Computed values

- CuAlBr4 in I-4: PET-MAD-S 1.6 (machine-learned potential) elastic stiffness c44 12.77 GPa, Poisson's ratio from the Hill-averaged bulk and shear moduli 0.221, polycrystalline longitudinal elastic wave velocity v_l 2.403 km s⁻¹, S-wave velocity of the polycrystalline material 1.437 km s⁻¹, Debye temperature from elastic constants 153.2 K